Simulation summary

With HSE06 hybrid DFT, we obtain for Zn2Ge2PAs3 (Fmm2) (remark: doubtful: it includes the strain energy of another functional's geometry) a ΔE relative to the C2 configuration of 31.20 meV/atom.
Calculations on Hf3TaSiGe (Ama2) with vdW-DF3-opt2 (remark: doubtful: it includes the strain energy of another functional's geometry) yield a ΔE relative to the C2 configuration of -1.007 meV/atom.
With BLYP, we obtain for ordered Zr0.5Ti0.5N (C2/m) (remark: doubtful: it includes the strain energy of another functional's geometry) a ΔE relative to the C2 configuration of -3.616 meV/atom.
Calculations on GaAlBAs2P (P1) (P1 ordering, 50% unlike pairs) with PET-OMat-S+D3(BJ) (machine-learned potential) yield a ΔE relative to the C2 configuration of -0.886 meV/atom.
Calculations on SrAu2GeS2Se2 (P1) with HSE06 hybrid DFT (remark: doubtful: the cells may differ in a second way, such as a distortion that only some of them made, so their differences needn't come from the stated change) yield a ΔE relative to the C2 configuration of -14.32 meV/atom.
Calculations on ordered Zn0.5Cd0.5S0.5Se0.25Te0.25 (Ama2) with HSE06 hybrid DFT (remark: doubtful: it includes the strain energy of another functional's geometry) yield a ΔE relative to the C2 configuration of 15.98 meV/atom.
Calculations on As2SO2 (P1) (P1 ordering, 67% unlike pairs) with r2SCAN+D3(BJ) yield a ΔE relative to the C2 configuration of -8.554 meV/atom.
With HSE06 hybrid DFT, we obtain for MgCd2Te3 (C222) (C222 ordering, 13% unlike pairs) (remark: doubtful: it includes the strain energy of another functional's geometry) a ΔE relative to the C2 configuration of -0.246 meV/atom.
With GGA-PBEsol, we obtain for ordered Hg0.2Zn0.4Cd0.4S0.2Te0.8 (P1) (P1 ordering, 50% unlike pairs) a ΔE relative to the C2 configuration of 10.76 meV/atom.
With DFT-LDA, we obtain for MgLi2SiS2Se2 (Pm) (Pm ordering, 58% unlike pairs) (remark: doubtful: it includes the strain energy of another functional's geometry) a ΔE relative to the C2 configuration of 2.807 meV/atom.
With vdW-DF, we obtain for ordered Cd0.75Zn0.25Te0.5Se0.5 (Pm) (P1 ordering, 58% unlike pairs) (remark: doubtful: it includes the strain energy of another functional's geometry) a ΔE relative to the C2 configuration of 5.474 meV/atom.
Calculations on CuAgCdSiSe2Te2 (Aem2) with B1WC (remark: doubtful: it includes the strain energy of another functional's geometry) yield a ΔE relative to the C2 configuration of 5.698 meV/atom.